gaseous AlH(CH3)2, N2 bath gas at 100 Pa, reactant at 10 Pa / ωB97M-V//PBE0-D3(BJ) (remark: not checked against measurements) / log10 of the monomeric fraction of all formula units in equilibrium at 100 °C -3.0 / log10 of the monomeric fraction of all formula units in equilibrium at 200 °C -0.9 / log10 of the monomeric fraction of all formula units in equilibrium at 300 °C 0.0 / log10 of the monomeric fraction of all formula units in equilibrium at 400 °C 0.0
dissociation of gaseous RuBr(CO)3 into RuBr(CO)2 and CO / CCSD(T)//ωB97X-D3(BJ) (remark: not checked against measurements) / energy required to break the bond at T = 0 K 1.22 eV
a-InGaZnO4 (cooling rate 3 K/ps), O atom (neighbours Zn at 1.95 Å (which has 4 O), In at 2.01 Å (4 O), In at 2.09 Å (5 O)), non-defective cell, melt-quench realization 2 / HSE06 ΔSCF on r2SCAN geometries (remark: not checked against measurements; a learned potential made the glass) / EB(O 1s) − ⟨EB(O 1s, defect-free film)⟩ -0.22 eV
hydroxylated cubic bixbyite In2O3(111) at a bridging OH coverage of 3.4 per nm², band of the umbrella of CH3 bonded to Si (3 modes per cell) at the reacting site after the step O-H* + SiMe3(NMe2) → O-SiMe3* + HNMe2, lateral cell size 1.8 nm² / PBEsol (remark: not checked against measurements; the product may have lower forms) / absolute IR intensity A per cell (E-field perpendicular to the surface) 19 km/mol